Simulation summary

Compound & Case & Functional & Remark & Defect formation energy with E_F fixed at the electrode's Fermi level and graphite and O2 molecules as reservoirs [eV] \\
\hline
C_O in the TiN(001)/m-HfO2(010)/TiN(001) stack & 9.3 Å from the electrode's outer plane at interface 1, in the monoclinic HfO2, at a site bonded to 3 Hf, 9.4×10¹³ per cm² & DFT (r2SCAN) & one site in one model; includes a wider rearrangement of the stack; a lone defect's would differ; not checked against measurements & 7.16 \\